DFT results

r²SCAN + a Boltzmann size-effect model gives D022 tantalum trialuminide (D0_22 structure, (111) single crystal, in-plane transport perpendicular to [1-10], fully diffuse surface scattering (p = 0)) (remark: not checked against measurements; its bulk resistivity comes from a calculation that missed its lab check) a ρ(295 K) of a square wire, w = h = 5 nm of 115 uOhm cm, a ρ(295 K) of a square wire, w = h = 10 nm of 73.7 uOhm cm and a ρ(295 K) of a square wire, w = h = 20 nm of 51.2 uOhm cm. r²SCAN + a Boltzmann size-effect model gives B2 AuZn (Pm-3m) ((110) top surface, current along [001], single crystal with fully diffuse surfaces) (remark: not checked against measurements; its bulk resistivity comes from a calculation that missed its lab check; the phonons aren't converged; the lattice has imaginary phonons at 295 K in one or more functionals) a ρ(295 K) of a square wire, w = h = 5 nm of 27.9 uOhm cm, a ρ(295 K) of a square wire, w = h = 10 nm of 19.4 uOhm cm and a ρ(295 K) of a square wire, w = h = 20 nm of 14.9 uOhm cm. r²SCAN + a Boltzmann size-effect model gives YRh2Si2 (I4/mmm, No. 139) ((110) single crystal, in-plane transport perpendicular to [1-10], fully diffuse surface scattering (p = 0)) (remark: not checked against measurements; its bulk resistivity comes from a calculation that missed its lab check) a ρ(295 K) of a square wire, w = h = 5 nm of 29.0 uOhm cm, a ρ(295 K) of a square wire, w = h = 10 nm of 20.2 uOhm cm and a ρ(295 K) of a square wire, w = h = 20 nm of 15.9 uOhm cm. r²SCAN + a Boltzmann size-effect model gives RhSi (Pnma) ((101) top surface, current in that plane and perpendicular to [010], single crystal with fully diffuse surfaces) (remark: not checked against measurements; its bulk resistivity comes from a calculation that missed its lab check) a ρ(295 K) of a square wire, w = h = 5 nm of 303 uOhm cm, a ρ(295 K) of a square wire, w = h = 10 nm of 222 uOhm cm and a ρ(295 K) of a square wire, w = h = 20 nm of 182 uOhm cm. r²SCAN + a Boltzmann size-effect model gives PdBi (P63/mmc, No. 194) ((10-11) single crystal, in-plane transport perpendicular to [-12-10], fully diffuse surface scattering (p = 0)) (remark: not checked against measurements; its bulk resistivity comes from a calculation that missed its lab check) a ρ(295 K) of a square wire, w = h = 5 nm of 36.7 uOhm cm, a ρ(295 K) of a square wire, w = h = 10 nm of 23.9 uOhm cm and a ρ(295 K) of a square wire, w = h = 20 nm of 17.6 uOhm cm. r²SCAN + a Boltzmann size-effect model gives MgAlSi (Pnma) ((010) top surface, current along [100], single crystal with fully diffuse surfaces) (remark: not checked against measurements; its bulk resistivity comes from a calculation that missed its lab check) a ρ(295 K) of a square wire, w = h = 5 nm of 139 uOhm cm, a ρ(295 K) of a square wire, w = h = 10 nm of 87.7 uOhm cm and a ρ(295 K) of a square wire, w = h = 20 nm of 61.3 uOhm cm. r²SCAN + a Boltzmann size-effect model predicts that CaAg2Ge2 (I4/mmm, No. 139) ((100) single crystal, transport along [010], fully diffuse surface scattering (p = 0)) (remark: not checked against measurements; its bulk resistivity comes from a calculation that missed its lab check) has a ρ(295 K) of a square wire, w = h = 5 nm of 50.5 uOhm cm, a ρ(295 K) of a square wire, w = h = 10 nm of 31.9 uOhm cm and a ρ(295 K) of a square wire, w = h = 20 nm of 22.5 uOhm cm. r²SCAN + a Boltzmann size-effect model gives scandium monogermanide (ScGe) (Cmcm, No. 63) ((110) single crystal, transport along [001], fully diffuse surface scattering (p = 0)) (remark: not checked against measurements; its bulk resistivity comes from a calculation that missed its lab check) a ρ(295 K) of a square wire, w = h = 5 nm of 20.5 uOhm cm, a ρ(295 K) of a square wire, w = h = 10 nm of 15.7 uOhm cm and a ρ(295 K) of a square wire, w = h = 20 nm of 13.3 uOhm cm. r²SCAN + a Boltzmann size-effect model predicts that hcp calcium ((10-10) single crystal, in-plane transport perpendicular to [-12-10], fully diffuse surface scattering (p = 0)) (remark: not checked against measurements) has a ρ(295 K) of a square wire, w = h = 5 nm of 27.1 uOhm cm, a ρ(295 K) of a square wire, w = h = 10 nm of 17.3 uOhm cm and a ρ(295 K) of a square wire, w = h = 20 nm of 12.1 uOhm cm. r²SCAN + a Boltzmann size-effect model predicts that copper disulfide (CuS2) (Pnnm, No. 58) ((010) single crystal, in-plane transport perpendicular to [001], fully diffuse surface scattering (p = 0)) (remark: not checked against measurements; its bulk resistivity comes from a calculation that missed its lab check) has a ρ(295 K) of a square wire, w = h = 5 nm of 33.7 uOhm cm, a ρ(295 K) of a square wire, w = h = 10 nm of 25.1 uOhm cm and a ρ(295 K) of a square wire, w = h = 20 nm of 20.8 uOhm cm. r²SCAN + a Boltzmann size-effect model gives ZrSi2-type LuGe2 ((001) single crystal, in-plane transport perpendicular to [100], fully diffuse surface scattering (p = 0)) (remark: not checked against measurements; its bulk resistivity comes from a calculation that missed its lab check) a ρ(295 K) of a square wire, w = h = 5 nm of 99.1 uOhm cm, a ρ(295 K) of a square wire, w = h = 10 nm of 71.4 uOhm cm and a ρ(295 K) of a square wire, w = h = 20 nm of 58.0 uOhm cm. r²SCAN + a Boltzmann size-effect model predicts that Ti3SiC2 (P63/mmc) ((0001) top surface, current along [11-20], single crystal with fully diffuse surfaces) (remark: not checked against measurements; its bulk resistivity comes from a calculation that missed its lab check) has a ρ(295 K) of a square wire, w = h = 5 nm of 44.3 uOhm cm, a ρ(295 K) of a square wire, w = h = 10 nm of 30.5 uOhm cm and a ρ(295 K) of a square wire, w = h = 20 nm of 23.6 uOhm cm. r²SCAN + SOC + a Boltzmann size-effect model predicts that rock-salt tin monophosphide (Fm-3m, No. 225) (Fuchs–Sondheimer p = 0, no grain-boundary scattering, averaged over orientations) (remark: not checked against measurements; its bulk resistivity comes from a calculation that missed its lab check) has a ρ(295 K) of a square wire, w = h = 5 nm of 28.7 uOhm cm, a ρ(295 K) of a square wire, w = h = 10 nm of 18.7 uOhm cm, a ρ(295 K) of a square wire, w = h = 20 nm of 13.7 uOhm cm and a ρ(295 K) of a square wire, w = h = 50 nm of 10.9 uOhm cm. r²SCAN + a Boltzmann size-effect model gives LiCu2Ge (Fm-3m, No. 225) ((111) single crystal, in-plane transport perpendicular to [10-1], fully diffuse surface scattering (p = 0)) (remark: not checked against measurements; its bulk resistivity comes from a calculation that missed its lab check) a ρ(295 K) of a square wire, w = h = 5 nm of 25.0 uOhm cm, a ρ(295 K) of a square wire, w = h = 10 nm of 15.9 uOhm cm and a ρ(295 K) of a square wire, w = h = 20 nm of 11.4 uOhm cm. r²SCAN + a Boltzmann size-effect model predicts that CrB-type HfAl ((110) single crystal, in-plane transport perpendicular to [001], fully diffuse surface scattering (p = 0)) (remark: not checked against measurements; its bulk resistivity comes from a calculation that missed its lab check) has a ρ(295 K) of a square wire, w = h = 5 nm of 86.7 uOhm cm, a ρ(295 K) of a square wire, w = h = 10 nm of 63.0 uOhm cm and a ρ(295 K) of a square wire, w = h = 20 nm of 51.4 uOhm cm. r²SCAN + a Boltzmann size-effect model gives scandium digermanide (ScGe2) (Cmcm, No. 63) ((011) single crystal, in-plane transport perpendicular to [100], fully diffuse surface scattering (p = 0)) (remark: not checked against measurements; its bulk resistivity comes from a calculation that missed its lab check) a ρ(295 K) of a square wire, w = h = 5 nm of 73.5 uOhm cm, a ρ(295 K) of a square wire, w = h = 10 nm of 50.9 uOhm cm and a ρ(295 K) of a square wire, w = h = 20 nm of 39.9 uOhm cm. r²SCAN + a Boltzmann size-effect model predicts that YCu2Si2 (I4/mmm) (averaged over orientations, single crystal with fully diffuse surfaces) (remark: not checked against measurements; its bulk resistivity comes from a calculation that missed its lab check) has a ρ(295 K) of a square wire, w = h = 5 nm of 40.8 uOhm cm, a ρ(295 K) of a square wire, w = h = 10 nm of 25.3 uOhm cm, a ρ(295 K) of a square wire, w = h = 20 nm of 17.4 uOhm cm and a ρ(295 K) of a square wire, w = h = 50 nm of 12.7 uOhm cm. r²SCAN + a Boltzmann size-effect model gives gamma-TiCu (P4/nmm, No. 129) (Fuchs–Sondheimer p = 0, no grain-boundary scattering, averaged over orientations) (remark: not checked against measurements; its bulk resistivity comes from a calculation that missed its lab check) a ρ(295 K) of a square wire, w = h = 5 nm of 42.7 uOhm cm, a ρ(295 K) of a square wire, w = h = 10 nm of 30.7 uOhm cm, a ρ(295 K) of a square wire, w = h = 20 nm of 24.8 uOhm cm and a ρ(295 K) of a square wire, w = h = 50 nm of 21.5 uOhm cm. r²SCAN + a Boltzmann size-effect model predicts that L12 ZrIr3 (Fuchs–Sondheimer p = 0, no grain-boundary scattering, averaged over orientations) (remark: not checked against measurements; its bulk resistivity comes from a calculation that missed its lab check) has a ρ(295 K) of a square wire, w = h = 5 nm of 26.2 uOhm cm, a ρ(295 K) of a square wire, w = h = 10 nm of 17.8 uOhm cm, a ρ(295 K) of a square wire, w = h = 20 nm of 13.4 uOhm cm and a ρ(295 K) of a square wire, w = h = 50 nm of 10.8 uOhm cm. r²SCAN + SOC + a Boltzmann size-effect model predicts that A15 Mo3Al (Fuchs–Sondheimer p = 0, no grain-boundary scattering, averaged over orientations) (remark: not checked against measurements; its bulk resistivity comes from a calculation that missed its lab check) has a ρ(295 K) of a square wire, w = h = 5 nm of 49.6 uOhm cm, a ρ(295 K) of a square wire, w = h = 10 nm of 35.1 uOhm cm, a ρ(295 K) of a square wire, w = h = 20 nm of 28.0 uOhm cm and a ρ(295 K) of a square wire, w = h = 50 nm of 24.0 uOhm cm. r²SCAN + a Boltzmann size-effect model gives LaOs2Si2 (I4/mmm, No. 139) ((101) single crystal, in-plane transport perpendicular to [010], fully diffuse surface scattering (p = 0)) (remark: not checked against measurements; its bulk resistivity comes from a calculation that missed its lab check) a ρ(295 K) of a square wire, w = h = 5 nm of 30.7 uOhm cm, a ρ(295 K) of a square wire, w = h = 10 nm of 22.4 uOhm cm and a ρ(295 K) of a square wire, w = h = 20 nm of 18.0 uOhm cm. r²SCAN + a Boltzmann size-effect model predicts that Ti2SnC MAX phase (P63/mmc) ((11-20) top surface, current along [1-100], single crystal with fully diffuse surfaces) (remark: not checked against measurements; its bulk resistivity comes from a calculation that missed its lab check) has a ρ(295 K) of a square wire, w = h = 5 nm of 25.7 uOhm cm, a ρ(295 K) of a square wire, w = h = 10 nm of 18.5 uOhm cm and a ρ(295 K) of a square wire, w = h = 20 nm of 14.7 uOhm cm. r²SCAN + a Boltzmann size-effect model gives CaPt5 (P6/mmm, No. 191) ((10-10) single crystal, in-plane transport perpendicular to [0001], fully diffuse surface scattering (p = 0)) (remark: not checked against measurements; its bulk resistivity comes from a calculation that missed its lab check) a ρ(295 K) of a square wire, w = h = 5 nm of 43.4 uOhm cm, a ρ(295 K) of a square wire, w = h = 10 nm of 32.0 uOhm cm and a ρ(295 K) of a square wire, w = h = 20 nm of 26.1 uOhm cm. r²SCAN + a Boltzmann size-effect model predicts that NiAs-type PtPb ((10-11) single crystal, transport along [-12-10], fully diffuse surface scattering (p = 0)) (remark: not checked against measurements; its bulk resistivity comes from a calculation that missed its lab check) has a ρ(295 K) of a square wire, w = h = 5 nm of 31.2 uOhm cm, a ρ(295 K) of a square wire, w = h = 10 nm of 22.2 uOhm cm and a ρ(295 K) of a square wire, w = h = 20 nm of 17.7 uOhm cm.